First-principles data

amorphous InGaZnO4, O atom (neighbours Zn at 1.96 Å (which has 5 O), Zn at 2.01 Å (4 O), In at 2.11 Å (5 O), Ga at 2.18 Å (5 O); 3.49 Å from the defect) at an O vacancy holding one H (charge 0; as H on metal; the missing O was bonded to 2 In, 1 Ga and 1 Zn; nearest metals Ga at 2.1 Å, In at 2.2 Å, Zn at 2.3 Å, In at 2.3 Å and Zn at 3.3 Å) | r2SCAN (remark: not checked against measurements; a learned potential made the glass; the structure isn't a minimum in HSE06; it may ionize in a larger cell; this form is never the stable one in HSE06) | isotropic hyperfine interaction constant of the ¹⁷O nucleus -80.0 MHz | ¹⁷O HFC tensor principal value of least magnitude -67.0 MHz | intermediate-magnitude ¹⁷O A-tensor principal component -68.0 MHz | ¹⁷O hyperfine principal value (largest in magnitude) -104 MHz
Si(100)-(2×1) passivated with one H per dimer atom (two per dimer), etch step (*Ge)2(*SiH)SiF + HF(g) + H2O(g) → (*Ge)2SiF2 + *SiH2 + H2O(g) (HF breaking the Si-Si dimer bond, with H2O as the proton's relay; Ge in place of two of the site's Si neighbours), 1.18 nm² cell | transition-state theory on r2SCAN+rVV10 (remark: this method missed its lab check on barriers) | log10 of the rate constant (s⁻¹) from the adsorbed state at 25 °C -5.0 | log10 of the rate constant (s⁻¹) from the adsorbed state at 250 °C 1.9 | log10 of the rate constant (s⁻¹) from the adsorbed state at 600 °C 5.5
RuAl(001)/BaTiO₃(001)/RuAl(001) capacitor (P4mm film, Ru-terminated electrodes) under short-circuit boundary conditions, 16 cation planes thick, ending in TiO2 below and BaO above, CsCl-type RuAl strained to fit the film, abrupt single-domain model, polarized toward the top interface | HSE06 band edges on the r2SCAN+rVV10 line-up (remark: this method missed its lab check; the electrode is strained by up to 5.9%; carriers spilled into the film in r2SCAN+rVV10, so barriers and fields reflect a pinned band edge, not the interface) | Schottky barrier for electrons Φ_Bn (P away from the contact) 0.98 eV | electron injection barrier at the electrode to which the polarization points 0.24 eV | E_F − E_V at the interface that the polarisation points away from 2.33 eV | depth of the valence-band maximum below the electrode Fermi level (P toward the interface) 3.07 eV
NH₂ adsorbed on the Mo(110) surface with 1.7 preadsorbed Cp ligands per nm², 1.75 nm² cell | RPBE//rev-vdW-DF2 (remark: the same calculation in rev-vdW-DF2 missed its lab check on clean surfaces; the clean surface's cell may differ in width) | change in adsorption energy relative to the clean surface (positive = weaker binding) 0.17 eV
gaseous HfMeF⁺, doublet, cation of: fluoro(methyl)hafnium | ωB97X-D3(BJ) | ZPVE 0.976 eV | harmonic wavenumber of the lowest-frequency vibration 90 1/cm | highest harmonic frequency ω_max 3120 1/cm
bond scission of adsorbed CCHCH₂CCCH₂CH₂CHO that gives CCHCH₂CCCH₂CH₂CO* and H* on ruthenium (0001) | rev-vdW-DF2 | breaking C-H bond distance at the TS 1.55 Å | imaginary frequency of the transition state (magnitude, rigid slab) 608 1/cm | Bader charge on the adsorbate in the transition state (net) -1.61 e | zero-point vibrational energy correction to the forward reaction barrier -0.17 eV
the reaction AlClI* → AlCl* + I* on Al-terminated θ-CuAl2(001) | optB88-vdW//rev-vdW-DF2 (remark: this method puts whole depositions too far uphill) | reaction energy relative to isolated adsorbed species, without coadsorbate interactions 0.29 eV
clean (111) surface of Cu, reaction W(CO)6 → W(CO)5* + CO* (dissociative adsorption), 0.88 nm² cell | transition-state theory on r2SCAN+rVV10 (remark: this method missed its lab check on barriers; a barrierless path may exist) | common logarithm of the barrier-crossing frequency per free site, in s⁻¹, from the gas at 1 Torr and 400 °C 3.9
Gd-substituted wurtzite GaN (16.7% cation-site substitution), (0001) film at -3% biaxial strain, one quasi-random Ga40Gd8N48 cell | HSE06 on r2SCAN+rVV10 geometries (remark: this method missed its lab check; 4f levels left out) | calculated band gap (counting any defect levels) 3.13 eV
surface step AlH₃(N(CH₃)₃)* → AlH₃* + N(CH₃)₃* on the Al/Ni-terminated NiAl(110) surface | rev-vdW-DF2 (remark: this method puts whole depositions too far uphill) | reaction energy relative to isolated adsorbed species, without coadsorbate interactions 0.21 eV
β-Si₃N₄ (space group No. 176), N-on-Si antisite, net spin 1 μB at charge 0 and 0 μB at charge -1, in a metastable form at charge -1 | DD-r2SCAN (remark: such barriers missed their lab check, and real ones can be far lower) | hole capture barrier from Marcus theory (initial charge state -1) 1.56 eV
hydrogen at the Σ5 [001](310) symmetrical tilt grain boundary in fcc rhodium, interstitial, 1.09 solute atoms per nm² | r2SCAN | minimum H-Rh internuclear distance 1.84 Å | Bader partial charge on the H solute -0.12 e | segregation-induced normal expansion of the grain boundary, relative to the undecorated boundary 0.02 Å
gas-phase dissociative electron attachment e⁻ + Me2SO → CH3S(O)CH2⁻ + H, parent molecule: dimethyl sulfoxide | PBE0-D3(BJ)//ωB97X-D3(BJ) (remark: not checked against measurements) | 0 K thermochemical limit for the reaction 2.66 eV
amorphous SiO2 with 4.1 OH per nm², reaction O-[C3H9Si]* + Ir(acac)3 → O-Ir(acac)2* + [C3H9Si]acac (Ir(acac)3 = tris(acetylacetonato)iridium) at a full inhibitor layer of (dimethylamino)trimethylsilane (bound by SiMe3(NMe2) + H* → SiC3H9* + C2H7N; 2.8 per nm²), 1.45 nm² cell | optB88-vdW//r2SCAN+rVV10 (remark: not checked against measurements; crowded by its periodic images; from a constrained structure, not a true saddle; one patch of a glass that a learned potential made; the slab has a lower form) | transition-state energy relative to the adsorbed state 4.98 eV
4H-SiC, complex formed by N at an interstitial site and As replacing Si, 4H polytype, charge 0, on the Si site with 4 C at 1.89 to 1.90 Å, atom: As with 4 C at 1.88 to 1.93 Å, part of the defect | r2SCAN | As Bader charge q (ground state) 1.33 e
O vacancy near the interface of nitrided SiO2 on Si(001), 5.0 Å into the amorphous SiO2 from interface 1, total charge 0, reaction: Si-Si + H2 → Si-H + H-Si | HSE06 + transition-state theory with a kT/h prefactor (remark: one path at one site in one model; not checked against measurements) | log10 of the forward rate constant (s⁻¹) from the ZPE-corrected barrier at 125 °C -18.6 | log10 of the forward rate constant (s⁻¹) from the ZPE-corrected barrier at 400 °C -5.5 | common logarithm of the zero-point-corrected back-reaction rate in s⁻¹ at 125 °C -14.2 | common logarithm of the zero-point-corrected back-reaction rate in s⁻¹ at 400 °C -2.9